Computed values

At the PBEsol level, Fe₂LuLaO₆ [R32] (remark: doubtful: the cell and its end members may not have kept one structure) shows a ΔE_mix vs. R3̄c LaFeO₃ and R3̄c LuFeO₃ of 16.19 meV per atom.